Simulation summary

When the aqueous conversion of [Bi(C2H3N3)2(H2O)6]³⁺ (square antiprismatic, singlet, ligand bound by 2 ring N, protonated at ring N ×2) to [Bi(C2H3N3)2(H2O)7]³⁺ (tricapped trigonal prismatic, singlet, ligand bound by 2 ring N, protonated at ring N ×2) (balanced by liquid water; ligand, in any protonation state: 1,2,4-triazole) is calculated with ωB97M-V/SMD//B3LYP-D4 with 12 explicit outer waters and a learned potential's vibrations (remark: not checked against measurements; unsure by about 10 kJ/mol), the standard-state Gibbs free energy change (25 °C) is 25.0 kJ/mol.
We ran r2SCAN meta-GGA on an O atom (bonded to 2 Ga and 1 Zn; 2.79 Å from the defect) at an O vacancy holding one H (charge +1; as H on metal; the missing O was bonded to 2 Ga and 2 Zn; nearest metals Ga at 1.7 Å, Ga at 2.2 Å, Zn at 2.5 Å, Zn at 2.5 Å and Zn at 2.9 Å) in amorphous Ga-Zn oxide (Ga:Zn = 2:1) (remark: not checked against measurements; a learned potential made the glass; without the cell's charged background, about 0.2 eV higher per unit of positive charge; with the core hole its sign may differ) and found that its O 1s binding energy shift in the initial-state approximation, relative to the O mean in the pristine film is 0.19 eV and its ΔEB(O 1s, initial state) with respect to the same site in the defect-free cell is 0.13 eV.
We ran HSE06 ΔSCF on r²SCAN+rVV10 geometries on a surface O atom (bonded to H and Zn, and to C of the adsorbate; donating an H bond to O; 0.7 Å above the adsorbate-free surface's top heavy atom) beside intact adsorbed C2H4 on hydroxyl-terminated wurtzite ZnO(0001) with bridging OH at a surface density of 5.6 nm⁻² (adsorbate coverage of 0.92 per nm²) (remark: the slab has an unscreened polarization field; the slab's own field lowers the top's lines by roughly 0.2 eV against the substrate's; a bond of the surface opens) and found that its O 1s binding energy (referenced to the vacuum level of the adsorbate-free surface, calibrated to one measured line) is 535.31 eV and its EB(O 1s) − EB(substrate O 1s) is 2.19 eV.
We ran r2SCAN meta-GGA on N on Si's site near the interface of pseudomorphic Si0.75Ge0.25 on Si(001) (site with 4 bonded Si neighbours, 7.2 Å into Si from interface 1) (remark: one site in one model; shallow levels aren't counted) and found that its charge state with minimum formation energy at the Si0.75Ge0.25 VBM is 0.00 e and its stable defect charge state at EF = EC of Si0.75Ge0.25 is -1 e.
We ran HSE06 hybrid DFT on a missing oxygen atom near the interface of o-Hf0.5Zr0.5O2(100) on a-Al2O3 (5.1 Å into the amorphous Al2O3 from interface 1, at a site bonded to 3 Al, Fermi level at the VBM of orthorhombic Hf0.5Zr0.5O2, against O2 molecules) (remark: one site in one model; a nearby site is lower; a lower state of another sort isn't counted; a lower structure may be missing; not checked against measurements) and found that its ΔHf (q = +2) is -2.26 eV.
When O-site C paired with Ga-site Ca in beta-Ga2O3 (C2/m, No. 12) (charge 0, spin 1/2, on the O site with 3 Ga at a mean 1.91 Å and the Ga site with 6 O at a mean 2.00 Å, about C1 symmetry, nucleus: O with 1 C at 1.42 Å and 2 Ga at 1.91 to 2.18 Å, 1.42 Å from the atom with the most spin) is calculated with r²SCAN on HSE06 geometries, the ¹⁷O quadrupolar coupling constant CQ is -7.49 MHz and the ∫(ρ↑ − ρ↓) dV over the atom's Voronoi cell is 0.130 electrons.
We ran LAK on r²SCAN geometries on an O atom (bonded to 4 In; 3.94 Å from the defect) at an O vacancy holding one H (charge +1; as H on metal; the missing O was bonded to 3 In; nearest metals In at 2.1 Å, In at 2.3 Å, In at 2.5 Å, In at 3.1 Å and In at 3.2 Å) in amorphous 4:1:1 indium-gallium-zinc oxide (remark: such values missed their lab check; a learned potential made the glass) and found that its ¹⁷O NMR quadrupolar coupling parameter C_Q is -1.96 MHz.
We ran ωB97M-V//ωB97X-D3(BJ) on gaseous Fe(CO)4(NMe3) (name: tetracarbonyl(trimethylamine)iron) (remark: not checked against measurements; the double hybrid and the other functionals disagree) and found that its ionisation energy (vertical) is 7.17 eV, its IE_ad is 6.31 eV and its adiabatic EA with the anion optimized to a complex of weakly interacting fragments is 1.07 eV.
We ran rev-vdW-DF2 on a bilayer of SnSSe (Se-Sn-S from the bottom) on SnSe2 in AbC CaB stacking (sites lettered from the bottom, anions in capitals, strained to a common lattice) (remark: not checked against measurements; sensitive to the choice of valence shells) and found that its relative energy with respect to AbC AbC stacking is 93.16 meV per unit cell and its distance from the top atomic plane of the lower layer to the bottom atomic plane of the upper layer is 3.747 angstrom.
We ran r²SCAN+rVV10 on the band of the Mg-O stretch of OH2 bonded to Mg (one mode per cell) at the reacting site before the step Mg-O-H* + Hf(NMe2)4 → Mg-O-Hf(NMe2)3* + HNMe2 (earlier: MgCp2 binds at O-H and loses Cp as CpH, then H2O replaces the grafted group's Cp with OH, releasing CpH) on α-cristobalite SiO2(101) surface with 4.9 single silanol groups per nm² (simulation cell of 1.6 nm²) (remark: such values missed their lab check in r2SCAN+rVV10; other bonds also changed, which the equation doesn't show; less sure, as it couples to atoms that were held) and found that its wave number (harmonic) is 444 cm-1 and its harmonic wavenumber after deuteration (H → D) is 433 cm-1.
When a shorted FeCAP made of (111)-oriented Pca21 ZrO2 and Ru(0001) electrodes (6 cation planes thick, hcp Ru strained to fit the film, abrupt single-domain model, polarization counted from cubic fluorite, with 1/2 O removed for each outermost cation at its top interface, polarized toward the top interface) is calculated with RPBE on r²SCAN+rVV10 geometries (remark: not checked against measurements; includes any change in the interface's reconstruction), the uncorrected oxygen removal energy at the stoichiometric interface with respect to O2 at 0 K is 3.02 eV per O removed.
We ran HSE06 (relaxed in HSE06) on interstitial H in amorphous In-Ga-Zn oxide (In:Ga:Zn = 2:2:1) (168-atom sample no. 2, Fermi level at the conduction band minimum, against ½H2) (remark: a learned potential made the glass; the activation energy is too high, to judge by measurements) and found that its formation energy of the most stable site plus percolation barrier for migration, charge +1 is 0.20 eV.